Computed values

Dy₄Mg₂ZrGeO₁₂ in P1̄, gap: G0W0 / the Bethe-Salpeter equation (on r2SCAN's bands, from G0W0's gap) (remark: 4f levels left out) / calculated first bright exciton energy (based on the G0W0 gap): 6.04 eV